Task: estimate the optB86b-vdW result for a 5-layer stack of WSe2 in AbA BcB CaC AcA BaB stacking (sites lettered from the bottom, anions in capitals) (remark: not checked against measurements).
Answer: valence band maximum with respect to the top-surface vacuum level -5.017 eV and conduction band edge with respect to the vacuum level above the slab -3.947 eV

Q: What does rev-vdW-DF2 give for 4L WS2 in the AbA/CaC/AcA/CbC configuration (stacking listed bottom to top, anions in uppercase) (remark: not checked against measurements)?
A: The valence band maximum with respect to the top-surface vacuum level is -5.436 eV and the conduction band edge with respect to the vacuum level above the slab is -4.319 eV.

Task: estimate the optB86b-vdW result for a 5-layer stack of MoS2 in AbA CaC AcA CaC AcA stacking (stacking listed bottom to top, anions in uppercase) (remark: not checked against measurements).
Answer: valence band maximum with respect to the top-surface vacuum level -5.516 eV and conduction band edge with respect to the vacuum level above the slab -4.544 eV

Task: estimate the DFT (LDA) result for a 6-layer stack of BN in Ab Bc Ca Ab Bc Ca stacking (stacking listed bottom to top, anions in uppercase) (remark: not checked against measurements).
Answer: valence band maximum with respect to the top-surface vacuum level -5.395 eV and conduction band edge with respect to the vacuum level above the slab -1.809 eV